We ran rev-vdW-DF2 on the reaction NH* + O* → OH* + N* on Si-terminated TaSi2(10-12) (remark: this method missed its lab check; the surface itself rearranges) and found that its E_a relative to separately adsorbed reactants is 1.22 eV.

We ran dielectric-dependent range-separated hybrid r2SCAN on Ag substitutional at the W site of freestanding single-layer 2H-WSe2 (remark: a charge is only barely stable; such values missed their lab check) and found that its double acceptor level (−/2−) above E_v is 2.54 eV, its double acceptor level (−/2−) below E_c is 0.04 eV and its position of the -1/-2 defect transition level relative to E_vac is -3.23 eV.

When S at the asymmetric 82° grain boundary (-1 3 -2)/(-1 0 1) in C54 TiSi2 (lowest arrangement found, 4.97 solute atoms per nm², with a the shortest axis and c the longest) is calculated with r2SCAN + Landauer transport (remark: this method missed its lab check on pure metals' clean boundaries; the solute changed the boundary's structure; a lower structure may exist), the Δγ_GB (specific resistance change from the clean GB) is 0.53 fΩ m², the AR is 2.54 fΩ m², the mean electron reflectance with the (-1 3 -2) grain as the incident side is 61.3 %, the mean electron reflectance with the (-1 0 1) grain as the incident side is 62.3 % and the Landauer–Büttiker conductance per unit area is 0.2434 ×10¹⁵ S/m².

When the reaction Ti(N(CH3)2)* → Ti* + N(CH3)2* on Al-terminated γ-TiAl(110) is calculated with harmonic transition-state theory on rev-vdW-DF2 (remark: this method missed its lab check on barriers), the log10(k_1/s⁻¹), forward step, T = 200 °C is 2.0, the log10(k_1/s⁻¹), forward step, T = 300 °C is 3.8, the log10(k_1/s⁻¹), forward step, T = 400 °C is 5.1 and the 300 °C reverse rate constant per site at unit coverages, log10(k/s⁻¹) is 9.4.

We ran PBEsol ΔSCF on r2SCAN+rVV10 geometries on an F atom (in F5W; bonded to W, and to W of the surface; one of 4 alike) of the adsorbed product of the step WF6 → WF5* + F* on bare W(110) (coverage 0.88 per nm²) (remark: not checked against measurements; the product may have lower forms) and found that its F 1s binding energy shift relative to F bonded to W in gas-phase WF6 (work function of the adsorbate-free surface added) is -3.84 eV.

When one impact of a neutral 15 eV Ar atom on Cl-passivated 2×1 Si(100) surface with each dimer atom capped by a single Cl (incident along the normal, aimed at a point 0.1 Å from the highest Si atom, on a line that passes 0.75 Å from Cl 1.9 Å above the top and 0.10 Å from Si at the top, slab at 0 K, depths below the host's highest atom, negative above it) is calculated with r2SCAN molecular dynamics (remark: one trajectory, not a mean), the instantaneous slab kinetic energy (t = 477.9 fs) is 3.66 eV.

When the reaction [C5H7O2]* + Mo(MeCp)(CO)2(NO) → [C5H7O2]Mo(MeCp)(CO)(NO)* + CO (Mo(MeCp)(CO)2(NO) = dicarbonyl(methylcyclopentadienyl)(nitrosyl)molybdenum) at a full inhibitor layer of acetylacetone (enol) (bound by Hacac → C5H7O2* + ½ H2; 3.3 per nm²) on clean (110) surface of molybdenum (1.54 nm² cell, gas at 10 Pa) is calculated with transition-state theory on rev-vdW-DF2//r2SCAN+rVV10 (remark: not checked against measurements; an unconfirmed saddle; with estimated vibrations), the log10 of the site-normalized net reaction rate in s⁻¹ at 150 °C, with competing channels neglected is -28.9, the log10 of the site-normalized net reaction rate in s⁻¹ at 250 °C, with competing channels neglected is -24.2 and the log10 of the site-normalized net reaction rate in s⁻¹ at 350 °C, with competing channels neglected is -21.0.

We ran PBEsol at r2SCAN's lattice on Si_Hf-Sn_Hf in monoclinic HfO2 (charge 0, C1 symmetry, local vibrational mode: the highest of 3, mainly a stretch of O-Si) (remark: its lab check passed, but had no case like this) and found that its wave number within the harmonic approximation is 846 cm^-1.